Calculated properties

stibnite Sb2S3 (space group Pnma), Sc on Sb's site, on the 4c site with 5 S neighbours at a mean 2.70 Å, with the pure elements as reservoirs by hybrid DFT (HSE06) (remark: a hybrid suits this metal reservoir poorly; not checked against measurements) => formation energy with the Fermi level at midgap -4.24 eV, lowest-formation-energy charge state at midgap 0.00 e, E_f(q = +2, EF = E_VBM) -5.20 eV, E_f(q = 0, EF = E_VBM) -4.24 eV, E_f(q = -2, EF = E_VBM) -1.29 eV
thermal MoSi2 ALD on Si-terminated hexagonal MoSi2(10-11) using a Mo(C6H6)2/Si3H8 pulse sequence, doses: 10 Pa for 2 s then 100 Pa for 10 s, with 5 s purges by a mean-field microkinetic model on optB88-vdW//rev-vdW-DF2 (worse than guessing on published processes) (remark: this model missed its lab check; the model has no sink for the precursor's carbon, so any that stays limits growth; no growth of MoSi2, with solid SiC favoured; that may be false, as this functional puts deposition too far uphill; the lack of growth may be false, as a ligand can't leave in the model) => net GPC (Mo, 200 °C) 0.00 atoms/nm², net GPC (Si, 200 °C) 0.00 atoms/nm²
InAlP2 (space group P-4m2, #115), C incorporated on the In sublattice (C_In) by DFT (r2SCAN) => Bader charge on C for defect charge state q = +1 -1.01 e, Bader charge on C for defect charge state q = 0 -1.49 e, Bader charge on C for defect charge state q = -1 -1.76 e
a shorted capacitor of tetragonal (P4mm) KNbO3 (001) between Ni-ended NiAl(001) electrodes, 16 cation planes thick, ending in NbO2 below and KO above, CsCl-type NiAl strained to fit the film, abrupt single-domain model, polarized toward the top interface, reached by spontaneous reversal from the opposite polarity by HSE06 band edges on the r2SCAN+rVV10 line-up (remark: this method missed its lab check; sensitive to the k-mesh; carriers spilled into the film in r2SCAN+rVV10, so barriers and fields reflect a pinned band edge, not the interface) => Φn (P pointing away from the interface) 0.24 eV, electron barrier height for polarization directed toward the interface 0.08 eV, Φp (P pointing away from the interface) 2.67 eV, hole barrier Φh at the interface with positive bound polarization charge 2.83 eV
Cu2Al3 (space group P-3m1, #164), freestanding [2-1-10]-oriented nanowire, 0.74 nm in diameter,, wire stoichiometry Al7Cu5, 12 atoms in the 1D unit cell by RPBE on rescaled r2SCAN geometries (remark: this method missed its lab check on elements' work functions; partly reconstructed from the ideal cut; may not be converged in k-points) => electron work function 4.13 eV
c-elemental silicon, Au–Fe defect pair (Au_Si–Fe_i), charge +1, spin 1, about Cs symmetry, nucleus: Si with 4 Si at 2.35 to 2.36 Å, 4.94 Å from the atom with the most spin by PBEsol on HSE06 geometries (remark: another electronic state than HSE06's; may be spin-contaminated; the isotropic part lacks core polarization) => ²⁹Si a_iso 4.21 MHz, b(²⁹Si) (A∥ = a + 2b) 0.46 MHz
amorphous SiO2 with 4.1 OH per nm², Si atom (in C2H5OSi; bonded to O, and to 3 O of the surface) of the adsorbed product of the step O-H* + (O)2Si(OEt)2* → (O)3Si(OEt)* + EtOH (earlier: Si(OEt)4 binds at O-H and loses OEt as EtOH, then the grafted group loses OEt as EtOH to another O-H), coverage 0.69 per nm² by r2SCAN ΔSCF on r2SCAN+rVV10 geometries (remark: not checked against measurements; one small patch, and a learned potential made the glass; the surface is metastable, as it has a lower form; the product may have lower forms) => core-level Si 2p3/2 binding-energy shift (relative to Si bonded to 4 O in gaseous Si(OEt)4) 1.28 eV, initial-state part of the Si 2p3/2 shift (relative to Si bonded to 4 O in gaseous Si(OEt)4) 1.83 eV, final-state (screening) part of the Si 2p3/2 shift (relative to Si bonded to 4 O in gaseous Si(OEt)4) -0.55 eV
the aqueous cleavage of the Al-As bond of AlCl2(H2O)-AsH2 (a cluster model of AlAs) by HCl, 3 further explicit waters, etchant at 1 mol/L, its parts already together, a path on which the metal first binds the new group by ωB97M-V/SMD//B3LYP-D4 (remark: this method missed its lab check; the change with temperature is unreliable; the metal has fewer neighbors than in many solids, so may react far more easily than its film; the metal may hold too few waters; ωB97M-V's barriers on metals are below measured ones) => Gibbs free energy barrier at 80 °C (largest rise from the reactants or any preceding minimum) 48.0 kJ mol⁻¹, log₁₀(k_TST/s⁻¹) per bond (80 °C, [preassociated etchant] = 1 M) 5.8
rutile tin(IV) oxide, Cr incorporated on the Sn sublattice (Cr_Sn), charge -1, spin 3/2, about D2h symmetry, nucleus: Sn with 6 O at 2.04 to 2.09 Å, 3.15 Å from the atom with the most spin, mean of 2 alike by PBEsol on HSE06 geometries (remark: not a gapped ground state in this method; the isotropic part lacks core polarization) => Fermi contact term of the ¹¹⁹Sn hyperfine interaction -250 MHz, anisotropic ¹¹⁹Sn hyperfine coupling constant b (A∥ = a + 2b) -2.18 MHz
α-aluminum(III) oxide, C–vacancy defect pair (C_O–v_O), M_tot = 1 μ_B at q = -1, M_tot = 0 μ_B at q = -2, metastable state at q = -2 by HISS => configuration-coordinate difference ΔQ between the q = -1 and q = -2 equilibrium geometries 2.20 amu^½ Å, maximum ionic displacement between the -1 and -2 charge states 0.30 Å
monoclinic hafnium(IV) oxide (space group P21/c, #14), C–Ti defect pair (C_O–Ti_Hf), charge +1, spin 1/2, on the O site with 3 Hf at a mean 2.08 Å, about C1 symmetry, nucleus: Hf with 7 O at 2.02 to 2.34 Å, 3.12 Å from the atom with the most spin by hybrid DFT (HSE06) (remark: hardly checked against measurements for such a metal; this charge is never the stable one; the isotropic part lacks core polarization) => hafnium-177 hyperfine interaction tensor eigenvalue closest to zero 15.1 MHz, ¹⁷⁷Hf principal hyperfine coupling constant (middle by magnitude) 16.0 MHz, largest-magnitude principal value of the ¹⁷⁷Hf hyperfine tensor 21.9 MHz
hydroxylated (111)-oriented slab of bixbyite In2O3 with 3.4 bridged OH groups per nm², surface O atom (bonded to H and In, and to In of the adsorbate; 0.8 Å above the adsorbate-free surface's top heavy atom) beside the adsorbed product of the step O-InMe2* + H2O2 → O-InMe(OMe)* + H2O (earlier: InMe3 binds at O-H and loses Me as CH4), coverage 0.56 × 10¹⁴ cm⁻² by r2SCAN on r2SCAN+rVV10 geometries (remark: the product may have lower forms) => net Bader charge of the oxygen atom in the ground state -1.27 e, atoms-in-molecules (AIM) charge on O with the core vacancy present and its charge counted -0.81 e
single Ir-for-Si substitution 3.3 Å under the mixed Ni–Si termination of NiSi(010), b < a < c setting by BEEF-vdW on rescaled rev-vdW-DF2 geometries (remark: the same calculation in rev-vdW-DF2 missed its lab check on pure metals) => substitution energy of Ir for Si relative to bulk Ir and bulk Si 1.17 eV, energy of segregation from the corresponding site 5.0 Å deep to this site (negative if favorable) -1.00 eV
Si/Ti co-substituted Pca2₁ ZrO2 (Si on 3.12% of cation sites, Ti on 3.12% of cation sites), fully relaxed, single Zr30SiTiO64 SQS by hybrid DFT (HSE06) (remark: not checked against measurements; the polar phase is strongly distorted) => calculated band gap (counting any defect levels) 5.00 eV
a-Al2O3/a-In3GaZn2O8 stack, O atom (bonded to 1 Ti at 1.74 Å, 1 Al at 1.97 Å and 1 In at 2.44 Å; bonded to the added Ti; 0.7 Å into the amorphous In3GaZn2O8 from the interface) at Ti on In's site with added H (charge +2; 1.9 Å into the amorphous In3GaZn2O8 from the interface) in a stack by PBEsol ΔSCF on HSE06 geometries (remark: atoms' shifts narrowly missed their lab check; one small model of the interface) => O 1s BE shift (reference: mean peak position inside the amorphous In3GaZn2O8, defect absent) 0.47 eV, oxygen 1s chemical shift excluding final-state screening, referred to the average photoemission line inside the amorphous In3GaZn2O8 film without the defect 0.34 eV, final-state shift ΔEFS(O 1s) vs. the mean line inside a-In3GaZn2O8 without the defect 0.13 eV
β-Si3N4(0001), surface coverage 6.0 NH2 nm⁻² and 6.0 NH nm⁻², reaction N-SiH2Cl* + H → N-SiH2* + HCl (ligand's removal by a hydrogen atom; following N-H* + SiH2Cl2 → N-SiH2Cl* + HCl; the grafted Si is bonded to one NH of the surface), 1.50 nm² surface cell by ωB97M-V//r2SCAN+rVV10 with a CCSD(T) cluster correction (remark: not checked against measurements; a lower path may exist) => barrier height referenced to the adsorbed state 0.94 eV, ETS relative to separated reactants 0.91 eV, reverse barrier from the adsorbed products 0.60 eV, Ea,overall incl. desorption (largest energy increase from any state to a later one) 0.94 eV
hexagonal lanthanum sesquioxide (space group P-3m1, #164), C incorporated on the O sublattice (C_O), M_tot = 0 μ_B at q = +6, M_tot = 1 μ_B at q = +5, metastable state at q = +5 by r2SCAN + one-dimensional multiphonon theory with HSE06 coupling (remark: it has rearranged away from the named sites; one charge is never the lowest (negative U); an unsure charge correction; one vibration describes it poorly; from an extrapolated curve; other routes probably dominate; such values missed their lab check badly, and real capture can be far faster) => σn (direct multiphonon, 300 K, q = +6) 1.1e-16 cm²
Si3N4 on the polar faces of GaN, N atom (bonded to 3 Si at 1.79 to 1.82 Å; 2.4 Å from the defect's centre; 5.0 Å into the amorphous Si3N4 from the interface at the Ga face (0001) of GaN) at an N vacancy (charge -1; 3.7 Å into the amorphous Si3N4 from the interface at the Ga face (0001) of GaN) in a stack by r2SCAN ΔSCF on HSE06 geometries (remark: atoms' shifts narrowly missed their lab check; one small model of the interface; includes a wider rearrangement of the stack; atoms move off their sites; a lower structure may be missing) => defect-induced shift in the N 1s binding energy of the same atom -0.33 eV
Al diffusion along the (11-21)[1-100] symmetric tilt grain boundary in hcp Ru by RPBE (remark: the same calculation in r2SCAN missed its lab check) => segregation energy relative to the most stable site in bulk Ru (negative = favourable) -0.53 eV
an O vacancy near the interface of amorphous Al2O3 on monolayer MoS2, 6.3 Å into the amorphous Al2O3 from interface 2, at a site bonded to 3 Al by TASK (remark: one site in one model; shallow levels aren't counted; includes a wider rearrangement of the stack; a lower structure may be missing) => energetically favoured defect charge q throughout the energy gap of single-layer MoS2 2 e
α-phase Ga2O3 (space group R-3c) with 6.25% of the Ga atoms replaced by Ti (2.6×10²¹ cm⁻³), periodic neutral doping, host r2SCAN lattice, site symmetry 1, without spin-orbit coupling by DFT (r2SCAN) (remark: not checked against measurements; another form is close in energy, and other methods may prefer it) => mean energy of the third-lowest majority-spin Ti d conduction-band level relative to the VBM 6.87 eV, bottom of the third-lowest majority-spin Ti d level in the conduction band (above the valence band edge) 6.35 eV, top of the third-lowest majority-spin Ti d level in the conduction band (above the valence band edge) 7.89 eV, third-lowest majority-spin Ti-d level occupancy in the conduction band 0.0 %, share on Ti of the third-lowest majority-spin Ti d level in the conduction band 45 %
gaseous IrOBr3, name: tribromooxoiridium by binary-encounter-Bethe (BEB) theory on G0W0 levels//ωB97X-D3(BJ) (remark: not checked against measurements) => Maxwellian EII rate coefficient at kT_e = 2 eV 5.9e-16 m³/s, Maxwellian EII rate coefficient at kT_e = 3 eV 4.8e-15 m³/s, Maxwellian EII rate coefficient at kT_e = 5 eV 3e-14 m³/s, Maxwellian EII rate coefficient at kT_e = 10 eV 1.5e-13 m³/s
β-Ga2O3 (space group C2/m), Pd on Ga's site, charge -1, spin 1, on the Ga site with 6 O at a mean 2.00 Å, about Cs symmetry, nucleus: O with 2 Ga at 1.80 to 1.89 Å and 1 Pd at 2.16 Å, 2.16 Å from the atom with the most spin, mean of 2 alike by r2SCAN on HSE06 geometries (remark: in a test radical the isotropic part was over 25% off the all-electron value) => isotropic hyperfine parameter a for ¹⁷O -38.4 MHz, axial component of the ¹⁷O hyperfine tensor, (A∥ − A_iso)/2 -9.41 MHz
amorphous InGaZnO4 (cooled at 270 K/ps), O atom (neighbours Ga at 1.88 Å (which has 4 O), Zn at 2.11 Å (5 O), In at 2.19 Å (5 O), In at 2.19 Å (4 O); 4.16 Å from the defect) at an O vacancy holding one H (charge 0; as H on metal; the missing O was bonded to 2 In and 1 Zn; nearest metals In at 2.0 Å, Zn at 2.1 Å, In at 2.6 Å, Ga at 3.2 Å and Ga at 3.3 Å) by DFT (r2SCAN) (remark: not checked against measurements; a learned potential made the glass; it may ionize in a larger cell; this form is never the stable one in HSE06) => Fermi contact coupling A_iso of ¹⁷O -87.0 MHz, principal ¹⁷O HFCC (smallest in magnitude) -78.0 MHz, principal ¹⁷O hyperfine coupling constant of intermediate magnitude -79.0 MHz, largest-magnitude principal value of the ¹⁷O hyperfine tensor -105 MHz